{"formula": "a-SiO2 with an OH site density of 4.1 sites/nm²", "case": "reaction [C7H17NO2Si]H* + MoO2Cl2 → [C7H17NO2Si]MoO2Cl* + HCl at a full inhibitor layer of (3-aminopropyl)triethoxysilane (bound by APTES + H* → SiC7H18NO2* + C2H6O; 1.4 per nm²), less one molecule per cell,, 1.45 nm² supercell", "xc": "r2SCAN+rVV10", "remark": "one patch of a glass that a learned potential made; the slab has a lower form", "Bader charge of the reacting N atom at the transition state [e]": -1.17, "Bader charge of the reacting H atom at the transition state [e]": 0.41, "Bader charge of the reacting Mo atom at the transition state [e]": 2.53, "Bader charge of the reacting Cl atom at the transition state [e]": -0.55}
{"formula": "diamond cubic elemental silicon", "case": "substitutional carbon dopant, charge state 0, 1×10²⁰ defects per cm³", "xc": "HSE06 (partly with r2SCAN force constants) + T-matrix and Boltzmann transport", "remark": "the same calculation in r2SCAN missed its lab check", "lattice thermal conductivity at 200 K [W/(m K)]": 211, "lattice thermal conductivity at 400 K [W/(m K)]": 92.6, "lattice thermal conductivity at 600 K [W/(m K)]": 60.5}
{"formula": "surface reaction IrF6(ads) + AlH2(ads) → IrF5(ads) + AlH2F(ads) on Ir(111)", "xc": "rev-vdW-DF2", "remark": "a lower path, on which other bonds change too, may exist", "Ir-F distance in the transition state (breaking bond) [Å]": 2.56, "F-Al distance in the transition state (forming bond) [Å]": 3.35, "magnitude of the transition state's imaginary frequency (rigid slab) [cm-1]": 116, "net Bader charge on the adsorbate in the transition state [e]": -0.28, "zero-point correction to the forward barrier [eV]": -0.02}
{"formula": "amorphous phase of In-Ga-Zn-O with 2:1:3 cation stoichiometry", "case": "O atom (bonded to 1 In and 3 Zn; 3.91 Å from the defect) at an O vacancy (charge 0; the missing O was bonded to 1 In, 2 Ga and 1 Zn; nearest metals Ga at 1.5 Å, In at 1.9 Å, Zn at 2.0 Å, Ga at 2.4 Å and In at 3.2 Å)", "xc": "r²SCAN", "remark": "not checked against measurements; a learned potential made the glass; with the core hole its sign may differ", "initial-state O 1s binding-energy shift (relative to its element's mean in the defect-free film) [eV]": -0.54, "initial-state O 1s binding-energy shift (relative to the same atom without the defect) [eV]": -0.09}
{"formula": "diamond (carbon)", "case": "substitutional cobalt dopant, most stable geometry for each charge state", "xc": "r²SCAN", "relaxation volume (charge -1, Fermi level at the valence band top) [Å³]": 8.7, "relaxation volume (charge -1, Fermi level at the conduction band bottom) [Å³]": 7.9, "slope of the formation energy with tensile biaxial strain in the (001) plane (charge -1, Fermi level at the valence band top) [meV/%]": -437, "slope of the formation energy with tensile strain under uniaxial stress along [110] (charge -1, Fermi level at the valence band top, minimum over orientations) [meV/%]": -259, "slope of the formation energy with tensile strain under uniaxial stress along [110] (charge -1, Fermi level at the valence band top, maximum over orientations) [meV/%]": -172}
{"formula": "gaseous InCl(OSiMe3)", "case": "name: chloro(trimethylsiloxo)indium", "xc": "ωB97M-V//ωB97X-D3(BJ)", "remark": "not checked against measurements", "adiabatic electron affinity [eV]": 3.24}
{"formula": "dissociation of adsorbed CHCHCHC into adsorbed CCHCHC and H on Mo(110)", "xc": "rev-vdW-DF2", "remark": "this method missed its lab check", "activation barrier from the adsorbed reactant [eV]": 0.65}
{"formula": "InAs (F-43m) with Be on 1.56% of the In sites (2.8×10²⁰ cm⁻³)", "case": "periodic array of neutral dopants, at the undoped r2SCAN+rVV10 lattice, no spin-orbit coupling", "xc": "LAK on r2SCAN geometries", "remark": "the same calculation in HSE06 missed its lab check", "rise of the absorption edge (undoped host with as many holes in rigid bands) [eV]": 0.239, "optical effective mass (undoped host with as many holes in rigid bands) [m_e]": 0.482, "unscreened plasma energy (undoped host with as many holes in rigid bands) [eV]": 0.891}